Computed values

At the harmonic transition-state theory on RPBE//rev-vdW-DF2 level, the elementary step SiI* → I* + Si* on the Si-terminated TaSi2(10-12) slab (remark: the surface itself rearranges; the saddle is mainly another motion than the bond's breaking) shows a log10(k_rev/s⁻¹) at 300 °C, per site at unit coverages of 7.2.